First-principles data

| formula | space group | case | functional | calculated band gap [eV] |
|---|---|---|---|---|
| In2TeSe | P-3m1 | sheet, 1 layer | evGW0@r2SCAN | 2.68 |
| Ni₆Au₂SnPb₁₁ | Pm | - | hybrid DFT (HSE06) | 0.00 |
| Ca₂Pd₆Sb | C2/m | - | r2SCAN+rVV10 | 0.00 |
| FeCo3Pd3 | Imm2 | (010) surface, 7.1 Å film | hybrid DFT (HSE06) | 0.00 |
| HfPt₃Pd₄ | Immm | (010) face, 9.9 Å thick layer | hybrid DFT (HSE06) | 0.00 |
| CaY₈ | I4/mmm | (110) face, 15.0 Å thick layer | DFT (LDA) | 0.00 |
| Mg2Zn2Al | P4/mbm | (100) surface, 13.2 Å film | HSEsol | 0.00 |
| BeSnSb₂ | I4̄2d | - | HSEsol | 0.53 |
| Zr₆AlAs₂ | - | (101̄0)-oriented slab, ~13 Å thick, indexed on the ordered crystal's axes | DFT (PBEsol) | 0.00 |
| MgCd₂HgTe₄ | P3m1 | (112̄0) face, 6.9 Å thick layer | hybrid DFT (HSE06) | 2.43 |
| MgZrO₃ | R3̄ | (112̄0) face, 8.0 Å thick layer | DFT (PBEsol) | 3.54 |
| Fe₃Si₄ | C2/m | (001) face, 8.9 Å thick layer | hybrid DFT (HSE06) | 0.00 |
| BaScCuSe₃ | Cmcm | - | DFT (PBEsol) | 0.50 |
| Sc₄Se₃Te₃ | C2/m | - | HSE06+D3 | 1.00 |
| CdHgTe₂ | Pnma | (001) face, 12.0 Å thick layer | HSE12s | 1.50 |
| Ti₄CuGaN₂ | P6̄m2 | (112̄0) face, 5.9 Å thick layer | DFT (PBEsol) | 0.00 |